DFT results

| Crystal | System | Theory | Remark | Result |
|---|---|---|---|---|
| the transition state for diffusion of B into the Al-terminated θ-CuAl2(001) surface | 1.4 B atoms/nm², between its most stable site on the surface and that up to 2.15 Å deep | rev-vdW-DF2 | the highest saddle may be that of a move along the surface | Δz of B from the topmost clean-surface atoms (positive outward) 0.71 angstrom; nearest B–Cu separation 2.02 angstrom; Bader charge of the boron atom -1.42 e |
| interstitial B in the Ru(10$\bar{1}$1) subsurface | B areal density 1.5 nm⁻², energetically preferred site in the top 2.15 Å of the solid | rev-vdW-DF2 | a host atom moved far off its site | Δz of B from the topmost clean-surface atoms (positive outward) -0.42 angstrom; nearest B–Ru separation 1.98 angstrom; Bader charge of the boron atom 0.08 e |